Calculated properties

At the transition-state theory on optB88-vdW//r2SCAN+rVV10 level, the reaction HfCl4 → HfCl3* + Cl* at a full inhibitor layer of aniline (bound by aniline → C6H6N* + ½ H2; 2.7 per nm²) on bare W(110) slab (1.48 nm² slab cell, gas phase at 10 Pa) (remark: not checked against measurements; from a constrained structure, not a true saddle; the top may be a constrained point on the way into the layer; with estimated vibrations) shows a log10 of the surface reaction rate constant relative to the adsorbed state, k in s⁻¹, T = 250 °C of 12.0.
According to transition-state theory on optB88-vdW//r2SCAN+rVV10, the reaction O-[C3H9Si]* + Cu(dmap)2 → O-Cu(dmap)* + [C3H9Si]dmap (Cu(dmap)2 = bis(1-dimethylamino-2-propoxo)copper) at a full inhibitor layer of (dimethylamino)trimethylsilane (bound by SiMe3(NMe2) + H* → SiC3H9* + C2H7N; 2.8 per nm²), less one molecule per cell, on amorphous SiO2 with 4.1×10¹⁴ OH/cm² (1.45 nm² slab cell, gas phase at 10 Pa) (remark: not checked against measurements; an unconfirmed saddle; one patch of a glass that a learned potential made; the slab has a lower form; with estimated vibrations) has a log10 of the surface reaction rate constant relative to the adsorbed state, k in s⁻¹, T = 250 °C of -9.5.
At the transition-state theory on rev-vdW-DF2//r2SCAN+rVV10 level, the reaction HfI4 → HfI4* (between the inhibitors) at a full inhibitor layer of (dimethylamino)trimethylsilane (bound by SiMe3(NMe2) + H* → SiC3H9* + C2H7N; 2.5 per nm²), less one molecule per cell, on amorphous HfO2 with 6.7 OH per nm² (1.19 nm² cell, gas at 10 Pa) (remark: not checked against measurements; a higher saddle may lie on the way; a lower path may exist; from a constrained structure, not a true saddle; one patch of a glass that a learned potential made; the top may be a constrained point on the way into the layer; with estimated vibrations) shows a log10 of the surface reaction rate constant relative to the adsorbed state, k in s⁻¹, T = 250 °C of 5.3.
According to transition-state theory on rev-vdW-DF2//r2SCAN+rVV10, the reaction [C6H5FN]* + Ru(tmm)(CO)3 → [C6H5FN]Ru(tmm)(CO)2* + CO (Ru(tmm)(CO)3 = tricarbonyl(trimethylenemethane)ruthenium) at a full inhibitor layer of FC6H4NH2 (bound by FC6H4NH2 → C6H5NF* + ½ H2; 2.5 per nm²) on bare Ru(0001) slab (1.57 nm² slab cell, gas phase at 10 Pa) (remark: not checked against measurements; an unconfirmed saddle; with estimated vibrations) has a log10 of the surface reaction rate constant relative to the adsorbed state, k in s⁻¹, T = 250 °C of -1.8.